First-principles data

At the r2SCAN+rVV10 level, HfZrOs2 (space group Fm-3m, No. 225) shows a formation enthalpy of -0.7 eV/atom.
According to r2SCAN, NbWB (space group Cmcm, No. 63) has a shear modulus of 182 GPa and an elastic modulus of 453 GPa.
At the r2SCAN+rVV10 level, TlAsSe3 (space group P21) shows a V/N of 29 Å³/atom.
At the r2SCAN+rVV10 level, the (011) surface of HfSbTe (space group Immm) shows a work function Φ of 4.8 eV.
At the r2SCAN level, Nb6FeRh (space group Pm-3) shows a formation enthalpy of -0.2 eV/atom.
According to Slack's formula on r2SCAN's elastic constants, Sr3Sn2O7 (space group Cmc21, No. 36) has a κ_lat at 300 K from Slack's equation of 4.8 W/m·K.
According to r2SCAN+rVV10, Sn3SbTe2 (space group Pnma, No. 62) has a V/N of 30 Å³/atom.
At the r2SCAN level, NdMg2Ag(311) surface (space group Fm-3m, No. 225) shows a surface formation energy of 0.9 J/m^2.
At the r2SCAN level, the (101) surface of BaAu2O4 (space group I41/a) shows an IP of 4.1 eV.
According to HSE06, NiSeO4 (space group Cmcm, No. 63) has a calculated energy gap of 4.4 eV.
According to r2SCAN+rVV10, Th5Tc3(10-13) surface (space group P63/mcm, No. 193) has a surface formation energy of 1.4 J/m^2.
At the r2SCAN+rVV10 level, hexagonal InGaO3 (space group P63/mmc) shows a calculated direct gap E_g^dir of 2.48 eV. In the lab, InGaO3 (β-Ga2O3 type, C2/m) shows a band gap of 3.3 eV (approximate).